Calculated properties

crystal & space group & functional & lowest optical phonon frequency at Γ (imaginary shown as negative) [cm⁻¹] \\
\hline
Al$_{6}$AsP$_{2}$Sb$_{3}$ & C2/m, #12 & PET-OMAD-S (machine-learned potential) & 69.35 \\